Calculations on tetragonal CsRb<sub>2</sub>TcO<sub>4</sub> (I-42m) with MACE-MPA-0 (machine-learned potential) (remark: doubtful: the cell and its end members may not have kept one structure) yield an energy of mixing from Cs3TcO4 and Rb3TcO4 in the I-42m structure of -11.89 meV/atom. Calculations on a neutral indium antisite on the zirconium site (In<sub>Zr</sub>) (site 2 of 2) in hexagonal Zr<sub>3</sub>In (P6<sub>3</sub>/mmc) (32-atom cell, Zr-rich) with HSE06 (remark: doubtful: it includes the strain energy of another functional's geometry) yield a formation energy of 0.94 eV. With PBEsol, we obtain for a substitutional tin impurity at the indium site (Sn<sub>In</sub>) (site 2 of 3) in orthorhombic PtIn<sub>5</sub> (Fmmm) (1 in 20) a lattice constant a of 9.893 Å, a lattice constant b of 9.901 Å, a lattice constant c of 11.12 Å, a mean distance from the doped site to its 9 nearest neighbours of 3.091 Å and a change in volume per atom of 0.236 %. With r²SCAN+D3(BJ), we obtain for the (11-20) surface of Mg2YPd4Al (R-3m) (6.8 Å film) a work function of 3.86 eV. Calculations on HfZr3Nb2V2N8 (P1) with SOGGA yield a density of states within about 0.4 eV of the Fermi level of 0.328 states/eV per atom and an energy of mixing from Hf2NbVN4 and Zr2NbVN4 in the Cm structure of 1.241 meV/atom. With LDA, we obtain for Zn substituting for Tl in YbPdTl (P31m) (1 in 9) (remark: doubtful) a density of states within about 0.4 eV of the Fermi level of 0.431 states/eV per atom. With MS-PBEl, we obtain for neutral interstitial tellurium (Te<sub>i</sub>) in monoclinic Mo<sub>4</sub>S<sub>4</sub>Se<sub>3</sub>Te (Cm) (24-atom cell) a calculated gap between filled and empty levels of 0.000 eV. With HSE06, we obtain for AlBGaIn3P6 (Cm) (remark: doubtful: the cell and its end members may not have kept one structure) an energy of mixing from GaAl4BP6 and GaIn4BP6 in the Cm structure of -16.24 meV/atom. Calculations on monoclinic MgSnFeF<sub>6</sub>(100) surface (C2) (7.9 Å film) with HSE06 yield a largest spin moment on one atom of 3.556 μB. Calculations on cubic ZrFeCoIn (F-43m) with r2SCAN (remark: doubtful: the average over energy may be far from the value at the Fermi level itself, and can even change the other way) yield a density of states within about 0.4 eV of the Fermi level of 0.423 states/eV per atom. With PET-MAD-S 1.6 (machine-learned potential), we obtain for hexagonal Ba<sub>6</sub>GaBi<sub>2</sub> (P-62m) a shear modulus (Hill average) of 12.15 GPa, a Young's modulus (Hill average) of 30.86 GPa, an elastic constant C11 of 38.82 GPa, an elastic constant C12 of 17.24 GPa, an elastic constant C13 of 12.75 GPa and an elastic constant C33 of 38.09 GPa. With HSE06, we obtain for neutral interstitial phosphorus (P<sub>i</sub>) in monoclinic In<sub>2</sub>GaAlP<sub>4</sub> (Pm) (32-atom cell, from the pure elements) (remark: doubtful: it includes the strain energy of another functional's geometry) a formation energy of 3.61 eV. With r²SCAN+SOC, we obtain for tetragonal Ir<sub>2</sub>AuSi<sub>2</sub> (I4/mmm) a density of states within about 0.2 eV of the Fermi level of 0.178 states/eV per atom. Calculations on tetragonal Ag<sub>2</sub>CuAl (P4mm) with PET-MAD-S 1.6 (machine-learned potential) (remark: doubtful: it relaxed to a cell whose proportions differ from the given one's by over 8%) yield a bulk modulus of 97 GPa. Calculations on the (100) surface of WRuO4 (Cmmm) (13.5 Å film) with r2SCAN yield a surface energy of 1.55 J/m2. Calculations on the (001) surface of MgTi4O8 (F-43m) (4.2 Å film) with BEEF-vdW yield a work function of 3.60 eV. Calculations on the (11-20) surface of BeHgS2 (R3m) (7.5 Å film) with HSE06 yield an ionization energy of 6.45 eV. With vdW-DF-cx, we obtain for Cu substituting for Ag in HfCo4Ag (F-43m) (1 in 4) a density of states within about 0.4 eV of the Fermi level of 1.250 states/eV per atom, a spin polarisation near the Fermi level of -59.30 %, a net spin moment of the cell of 18.23 μB and a largest spin moment on one atom of 1.298 μB. Calculations on the (111) surface of L12 TaRh3 (Pm-3m) (17.8 Å film) with vdW-DF3-opt1 yield a density of states within about 0.2 eV of the Fermi level of 0.746 states/eV per atom. Calculations on a substitutional copper impurity at the platinum site (Cu<sub>Pt</sub>) in A15 Nb<sub>3</sub>Pt (1 in 8) with r2SCAN yield a lattice constant a of 5.164 Å, a mean distance from the doped site to its 12 nearest neighbours of 2.850 Å and a change in volume per atom of -0.440 %. With vdW-DF3-opt2, we obtain for PbSnSeTe (Pmm2) a calculated gap between filled and empty levels of 0.000 eV. Calculations on monoclinic Sr<sub>2</sub>LuNbO<sub>6</sub>(010) surface (P2<sub>1</sub>/c) (11.6 Å film) with HISS yield a calculated band gap of 5.25 eV. With r2SCAN, we obtain for tetragonal CaRuNiSi<sub>2</sub>(100) surface (I-4m2) (5.9 Å film) a mean distance to the nearest neighbour of 2.448 Å, a distance between the film's outermost nuclei of 4.156 Å and a shortest distance between two atoms of 2.254 Å. With PBEsol, we obtain for orthorhombic La<sub>2</sub>Ni<sub>2</sub>Ga (Cmmm) (remark: without LO-TO splitting) a highest zone-center phonon frequency of 158 cm-1. With PBEsol+D3(BJ), we obtain for orthorhombic SrAuGa<sub>2</sub>Sn (Imm2) a calculated band gap of 0.00 eV. Calculations on tetragonal Hg<sub>2</sub>SSe(110) surface (I-42d) (10.6 Å film) with r2SCAN yield a surface energy of 0.22 J/m2. Calculations on a substitutional cerium impurity at the barium site (Ce<sub>Ba</sub>) in scheelite-type BaMoO<sub>4</sub> (1 in 4) with RS-DDH yield a calculated gap between filled and empty levels of 0.000 eV, a net spin moment of the cell of 2 μB and a largest spin moment on one atom of 0.996 μB. With LDA, we obtain for a substitutional germanium impurity at the arsenic site (Ge<sub>As</sub>) in trigonal Zr<sub>6</sub>FeAs<sub>2</sub> (P31m) (1 in 6) (remark: doubtful: it includes the strain energy of another functional's geometry) a substitution energy of 0.91 eV. Calculations on γ-TeO2 (P212121) with HSE06 yield a calculated widest gap near the Fermi level of 4.248 eV and a calculated gap between filled and empty levels of 4.248 eV. Experiment gives TeO2 (P41212) an optical gap of 3.5 eV. With r2SCAN, we obtain for the (110) surface of HfZrBi (I4mm) (10.6 Å film) a mean distance to the nearest neighbour of 3.005 Å, a distance between the film's outermost nuclei of 8.655 Å and a shortest distance between two atoms of 2.960 Å. With rVV10, we obtain for a neutral selenium vacancy (V<sub>Se</sub>) (site 1 of 4) in trigonal TiMo<sub>3</sub>S<sub>4</sub>Se<sub>4</sub> (P3m1) (36-atom cell) a density of states within about 0.4 eV of the Fermi level of 0.265 states/eV per atom. Calculations on orthorhombic TiVO<sub>4</sub> (P2<sub>1</sub>2<sub>1</sub>2<sub>1</sub>) with WC yield a net magnetic moment of 0.17 μB/atom.